Calculated properties

* F at the Σ13(510)[001] symmetric tilt GB in bcc W, interstitial site, solute coverage 3.91 atoms/nm²: LAK + Landauer transport (remark: the same calculation in r2SCAN missed its lab check on pure metals' clean boundaries; may not be converged) solute-induced increase in specific grain boundary resistance 1.54 fΩ m², area-specific resistance 2.39 fΩ m², mean electron reflection probability 65.0 %, area-normalised Landauer conductance, G/A 0.2716 ×10¹⁵ S/m²
* bare amorphous InGaZnO4, one impact of a neutral 15 eV Ar atom, incident along the normal, on a line that passes 0.86 Å from O 2.0 Å below the top and 1.02 Å from Zn 2.0 Å below the top, slab at 0 K: r2SCAN molecular dynamics (remark: not checked against measurements; the total energy wasn't well conserved; one trajectory, not a mean; a learned potential made the glass) kinetic energy of the reflected argon atom 3.19 eV, Ar energy retention on reflection 21.3 %
* aqueous-phase Ge–Ge cleavage reaction of Ge(GeH3)(OH)2-GeH3 (a cluster model for Ge) with F⁻, 1 M etchant, no further explicit water, associative path: PBE0-D3(BJ)/SMD//B3LYP-D4 (remark: this method missed its lab check; the change with temperature is unreliable; with so few waters the barrier may be far off; ωB97M-V's barriers for Ge and SiGe are far above those from measured etch rates) decadic logarithm of the Eyring–Polanyi rate per bond in s⁻¹ at 80 °C with etchant at 1 mol dm⁻³ 2.6
* amorphous Ga-Zn oxide (Ga:Zn = 5:1), Ga atom (bonded to 4 O; 3.29 Å from the defect) at interstitial H (charge -1; as a hydroxyl; nearest metals Ga at 2.5 Å, Zn at 2.6 Å, Ga at 2.7 Å, Zn at 2.8 Å and Ga at 3.0 Å): LAK on r2SCAN geometries (remark: such values missed their lab check; a learned potential made the glass; metals trap two of the electrons) ⁷¹Ga quadrupolar coupling constant C_Q 16.3 MHz
* diamond (C), aluminum-beryllium pair (Al_C–Be_C), +1 charge state, spin-1, near-C_3v symmetry: r2SCAN on HSE06 geometries total spin population on the Al atoms 0.08 electrons, total spin population on the Be atoms 0.02 electrons, total spin population on the C atoms 1.91 electrons
* amorphous In-Ga oxide (In:Ga = 1:5), Ga atom (bonded to 4 O; 3.49 Å from the defect) at an O vacancy holding one H (charge +1; as H on metal; the missing O was bonded to 3 Ga; nearest metals Ga at 2.0 Å, Ga at 2.1 Å, Ga at 2.2 Å, In at 3.5 Å and In at 3.7 Å): HSE06 on r2SCAN geometries (remark: such values missed their lab check; a learned potential made the glass) ⁷¹Ga quadrupolar coupling constant C_Q 22.6 MHz
* cubic Sc2O3 (space group Ia-3, #206), hydrogen interstitial defect (H_i), charge -1, C3 symmetry, local vibrational mode: the 2nd highest of 2: RPBE at r2SCAN's lattice harmonic vibrational frequency (80-site supercell, single k-point) 932 cm^-1
* reaction Ru(acac)2(CO)2* → Ru(acac)(CO)2* + acac* on Al-terminated RuAl(100) precovered with 11.2 H per nm², 1.61 nm² cell, acac: acetylacetonate: RPBE//rev-vdW-DF2 (remark: the saddle is mainly another motion than the bond's breaking) activation energy (E_a) relative to the adsorbed reactant state 0.47 eV
* SiF4 adsorption complex on clean Ta(110), adsorbed as the whole molecule, 0.81 per square nanometre: rev-vdW-DF2 (remark: the same calculation in r2SCAN+rVV10 missed its lab check; at best metastable, as a reacted form is lower in r2SCAN+rVV10) adsorption energy (negative if bound) -0.66 eV
* Aurivillius-phase SrBi2Ta2O9 (space group Cmc21), La on Bi's site: r2SCAN with HSE06 band edges (remark: a further charge may be stable) minimum stable charge state 0.00 e
* Ge(001)-(2×1) with no spectator adsorbates around the reaction site, reaction Si2H5* → SiH2* + SiH3* (decomposition of an adsorbed fragment; the group's SiH3 moves to a surface Ge atom that is bonded to its site, and its Si atom bonds to a surface Ge atom that is bonded to its site) at neighbouring atoms of two dimers in one row (Ge-Si2H5 and Ge-H), 2.56 nm² simulation cell: transition-state theory on r2SCAN+rVV10 (remark: this method missed its lab check on barriers; a state with two lone dangling bonds may have a lower, spin-polarized form) log10 of the rate constant in s⁻¹ at 300 °C 8.3, log10 of the rate constant in s⁻¹ at 400 °C 9.0, log10 of the rate constant in s⁻¹ at 500 °C 9.5
* amorphous SiO2 slab bearing 4.1 OH per square nanometer of surface, band of the bend of OH bonded to Si (mixed with the Si-O stretch of OH bonded to Si; 2 modes per cell) at the reacting site after the step O-H* + O-HfI3* → (O)2HfI2* + HI (earlier: HfI4 binds at O-H and loses I as HI), slab model with a cell area of 1.5 nm²: rev-vdW-DF2 (remark: not checked against measurements; one small patch, and a learned potential made the glass; the product may have lower forms; less sure, as it couples to atoms that were held) infrared band strength per cell for out-of-plane polarisation 32 km/mol
* Nb (space group Im-3m, #229), nitrogen-vacancy pair (N_i–V_Nb): PBEsol (remark: not checked against measurements) formation energy above that of the most favorable N site 2.62 eV
* wurtzite GaN (space group P63mc), Ca on Ga's site next to Cd on Ga's site, net spin 0 μB at charge 0 and 1 μB at charge -1: HISS (remark: the spin is unsure; may be a broken-symmetry spin state; such values missed their lab check) vertical PL energy, conduction band electron captured by the defect at q = 0 2.56 eV, optical ionization energy (vertical) for electron detrapping from charge -1 3.99 eV, vertical emission energy for recombination of a valence band hole with the defect in charge state -1 0.06 eV, vertical photoionization energy for hole emission from charge state 0 1.50 eV
* rock salt Zn0.67Mg0.33O with S on 8.33% of the anion sites, stress-free, one quasi-random Zn32Mg16O44S4 cell: r2SCAN (remark: not checked against measurements) unit-cell dimension a 4.334 Å
* iridium(111) carrying a quarter monolayer of oxygen in fcc hollows, (2×2), band of the bend of CH bonded to two C and Pt (mixed with the C-C stretch of CH bonded to two C and Pt; the 3rd highest in wavenumber of 6 such; one mode per cell) at the reacting site after the step Pt(MeCp)Me3 → C9H15Pt* + H* (Pt(MeCp)Me3 dissociates at a C-H bond of the ring's methyl), slab model with a cell area of 1.0 nm²: PBEsol (remark: not checked against measurements; the product may have lower forms) infrared band strength per cell for out-of-plane polarisation 0.4 km/mol